Computed values

| formula | functional | remark | calculated Tauc gap energy E<sub>T</sub> [eV] | refractive index n at λ = 633 nm |
|---|---|---|---|---|
| amorphous Si<sub>38.3</sub>Ca<sub>3.8</sub>O<sub>13.3</sub>N<sub>44.6</sub> | r2SCAN with HSE06's shift | a learned potential made the glass | 4.57 | 1.949 |